Compound, Space group, Case, experiment, Theory, Remark, K_0 [GPa]
rhombohedral MgNi₂Sb₂Zr, "R3m, No. 160", -, -, SevenNet-0 (machine-learned potential), -, 102
rhombohedral Al₂CoCu₄, "R3̄m, No. 166", -, -, EAM (force field), doubtful: it relaxed to a cell whose proportions differ from the given one's by over 8%, 89
orthorhombic AgAl₆CoRu₂, "Amm2, No. 38", -, -, PET-OMat-S (machine-learned potential), -, 146
tetragonal Cs₂Se₄U, "I4/mmm, No. 139", -, -, PBEsol, -, 26
tetragonal BiO₆Ti₂Y, "I4mm, No. 107", -, -, PET-OMat-S (machine-learned potential), -, 88
cubic FeMnTi₂, "Pm3̄m, No. 221", -, -, LDA, doubtful, 219
tetragonal AlLiMg₂Se₄, "I4̄2m, No. 121", -, -, MACE-MPA-0+D3(BJ) (machine-learned potential), -, 47
orthorhombic AsK₂Li, "Cmcm, No. 63", -, -, PET-MAD-S 1.6 (machine-learned potential), -, 18
tetragonal Al₈Pb, "I4/mmm, No. 139", -, -, PBEsol, -, 68
monoclinic Cu₅Pt, "C2/m, No. 12", -, -, SevenNet-0 (machine-learned potential), -, 153
tetragonal CoCu₃, "I4/mmm, No. 139", -, -, PBEsol, -, 180
monoclinic CoHfNbSi₂, "C2/m, No. 12", -, -, PET-OMat-S (machine-learned potential), -, 181
tetragonal Al₂Cu₂FeMnTi₂, "P4̄m2, No. 115", -, -, MACE-MPA-0 (machine-learned potential), -, 124
cubic Kr, "Fm3̄m, No. 225", -, "Kr (fcc, Fm-3m): bulk modulus = 3.5 GPa", LDA, -, 7
CuAg7, Fm-3m, -, -, EAM (force field), -, 106
Fe2CoPd, I4/mmm, -, -, PET-OMat-S (machine-learned potential), -, 141
hexagonal BiSeTeTl, "P6̄m2, No. 187", -, -, BEEF-vdW, -, 29
Hf3WSi2C6, P3m1, -, -, MACE-MPA-0 (machine-learned potential), -, 159
GaBN2, P-6m2, -, -, BEEF-vdW, doubtful: it relaxed to a cell whose proportions differ from the given one's by over 8%, 74
CsSnH, P21/m, -, -, r2SCAN, -, 12
orthorhombic GaNbO₄, "Cmmm, No. 65", -, -, HSE06, -, 210
orthorhombic BaCuZn₂, "Cmcm, No. 63", -, -, PET-OMat-S (machine-learned potential), -, 41
monoclinic Ag₂MgS₃SeZr, "Pm, No. 6", -, -, PET-MAD-S 1.6 (machine-learned potential), -, 60
tetragonal InU, "P4/mmm, No. 123", -, -, PBEsol, -, 88
cubic Cr₆InP, "Pm3̄, No. 200", on the lattice of Cr6AlP, -, SevenNet-l3i5 (machine-learned potential), -, 388
orthorhombic ordered Sr₀.₅Ca₀.₅Bi₃, "Cmmm, No. 65", Cmmm order, -, MACE-MPA-0 (machine-learned potential), -, 43
ScSeCl, Pmmn, -, -, optPBE-vdW, -, 29
tetragonal CdSe₃Sn₂, "I4/mmm, No. 139", -, -, MACE-MPA-0 (machine-learned potential), -, 45
KHBr2, R-3m, -, -, r2SCAN, -, 10
trigonal Au₃Ca₂In₂Pd, "P3m1, No. 156", -, -, r2SCAN, -, 78
tetragonal BaLa₄Y₄, "I4/mmm, No. 139", -, -, r2SCAN, -, 26
Y4CoRhPd, P2/m, -, -, r2SCAN, -, 83